Computed values

Si dangling bond with three Si back-bonds in the near-interface region of Si(001) covered by Al2O3, 0.9 Å into the Si from interface 1, the upper (001) face of Si against Al2O3, total charge -1, reaction: Si-H + H in a bond of the channel → bare Si + H2
functional: HISS
remark: one path at one site in one model; the bonds that change differ from those named; the same calculation in HSE06 missed its lab check
energy of the initial state relative to the neutral dangling bond alone, H2 in the gas and an electron at the conduction edge of Si: -0.96 eV
energy of the transition state relative to the neutral dangling bond alone, H2 in the gas and an electron at the conduction edge of Si: 1.36 eV